With r2SCAN+rVV10, we obtain for the band of the Si-O stretch of OH bonded to Hf and Si (one mode per cell) at the reacting site before the step O-Hf(OMe)3* + H2S → O-Hf(OMe)2(SH)* + MeOH (earlier: Hf(OMe)4 monomer binds at O-H and loses OMe as MeOH) on OH-terminated α-cristobalite SiO2(101) with 4.9 single Si-OH groups per nm² (computational cell 1.6 nm² in area) a mean length of the stretching bonds of 1.665 Å and a Cartesian force constant between the bond's two atoms (along the bond) of 20.3 eV/Å².
With r2SCAN+rVV10, we obtain for the etch step *Al + *OH + HCl(g) → *Al-Cl + H2O(g) (HCl turning OH into H2O; once the site has reacted with 1 HCl) on adsorbate-free amorphous Al2O3 (at a site with one Al that starts bonded to O at 1.78, O at 1.79, O at 1.86, O at 1.89 and O at 1.90 Å, 1.11 nm² cell) (remark: one patch of a glass that a learned potential made) a length of the new Al-Cl bond in the product of 2.38 Å.